Calculated properties

r²SCAN run on Y3Ge2S (space group Immm) finished: Y 4d contribution to N(EF) in states per eV per Y atom = 0.34, Ge 4s contribution to N(EF) in states per eV per Ge atom = 0.006, Ge 4p contribution to N(EF) in states per eV per Ge atom = 0.64, S 3p contribution to N(EF) in states per eV per S atom = 0.076
r²SCAN run on Zr3NiRhIrAl3 (space group P-6) finished: Zr 4d contribution to N(EF) in states per eV per Zr atom = 0.52, Ni 3d contribution to N(EF) in states per eV per Ni atom = 0.33, Rh 4d contribution to N(EF) in states per eV per Rh atom = 0.38, Ir 5d contribution to N(EF) in states per eV per Ir atom = 0.39, Al 3p contribution to N(EF) in states per eV per Al atom = 0.33
r²SCAN run on CaGaSn2 (space group P4/mmm) finished: Ca 3d contribution to N(EF) in states per eV per Ca atom = 0.28, Ga 4s contribution to N(EF) in states per eV per Ga atom = 0.11, Ga 4p contribution to N(EF) in states per eV per Ga atom = 0.28, Sn 5s contribution to N(EF) in states per eV per Sn atom = 0.071, Sn 5p contribution to N(EF) in states per eV per Sn atom = 0.38
r²SCAN run on YZr2Al (space group Cmcm) finished: Y 4d contribution to N(EF) in states per eV per Y atom = 0.86, Zr 4d contribution to N(EF) in states per eV per Zr atom = 1.12, Al 3p contribution to N(EF) in states per eV per Al atom = 0.76
r²SCAN run on Ag3IrCl2F6 (space group C2/m) finished: Ag 4d contribution to N(EF) in states per eV per Ag atom = 0.044, Ir 5d contribution to N(EF) in states per eV per Ir atom = 0.40, Cl 3p contribution to N(EF) in states per eV per Cl atom = 0.036, F 2p contribution to N(EF) in states per eV per F atom = 0.039
r²SCAN run on Ni3Zn22 (space group C2/m) finished: Ni 3d contribution to N(EF) in states per eV per Ni atom = 0.21, Zn 3d contribution to N(EF) in states per eV per Zn atom = 0.004
r2SCAN+rVV10 run on Hf3Te4 (space group P63/m) finished: Hf 5d contribution to N(EF) in states per eV per Hf atom = 0.63, Te 5s contribution to N(EF) in states per eV per Te atom = 0.007, Te 5p contribution to N(EF) in states per eV per Te atom = 0.079
r²SCAN run on Zr3Au2Al (space group Fd-3m) finished: Zr 4d contribution to N(EF) in states per eV per Zr atom = 1.13, Au 5d contribution to N(EF) in states per eV per Au atom = 0.15, Al 3p contribution to N(EF) in states per eV per Al atom = 0.20
r²SCAN run on YMgHg2 (space group Fm-3m) finished: Y 4d contribution to N(EF) in states per eV per Y atom = 0.50, Hg 5d contribution to N(EF) in states per eV per Hg atom = 0.014
r2SCAN+rVV10 run on AgSn2GeAs4 (space group I-42m) finished: As 4p contribution to N(EF) in states per eV per As atom = 0.24
r²SCAN run on La2NiRh3 (space group R-3m) finished: La 5d contribution to N(EF) in states per eV per La atom = 0.28, La 4f contribution to N(EF) in states per eV per La atom = 0.046, Ni 3d contribution to N(EF) in states per eV per Ni atom = 0.71, Rh 4d contribution to N(EF) in states per eV per Rh atom = 0.48
r²SCAN run on La3PdSi3 (space group C2/m) finished: La 5d contribution to N(EF) in states per eV per La atom = 0.42, La 4f contribution to N(EF) in states per eV per La atom = 0.040, Pd 4d contribution to N(EF) in states per eV per Pd atom = 0.12, Si 3p contribution to N(EF) in states per eV per Si atom = 0.15
r²SCAN run on MnRh3 (space group Cmmm) finished: Mn 3d contribution to N(EF) in states per eV per Mn atom = 0.51, Rh 4d contribution to N(EF) in states per eV per Rh atom = 1.09
r²SCAN run on Sr2Al7Si (space group P-4m2) finished: Sr 4d contribution to N(EF) in states per eV per Sr atom = 0.17, Al 3p contribution to N(EF) in states per eV per Al atom = 0.18, Si 3p contribution to N(EF) in states per eV per Si atom = 0.21
r²SCAN run on CaCuZn (space group Imm2) finished: Ca 3d contribution to N(EF) in states per eV per Ca atom = 0.53, Cu 3d contribution to N(EF) in states per eV per Cu atom = 0.066, Zn 3d contribution to N(EF) in states per eV per Zn atom = 0.006
r²SCAN run on Ca2Ag3ZnGa4 (space group P-4m2) finished: Ca 3d contribution to N(EF) in states per eV per Ca atom = 0.42, Ag 4d contribution to N(EF) in states per eV per Ag atom = 0.075, Zn 3d contribution to N(EF) in states per eV per Zn atom = 0.015, Ga 4s contribution to N(EF) in states per eV per Ga atom = 0.054, Ga 4p contribution to N(EF) in states per eV per Ga atom = 0.61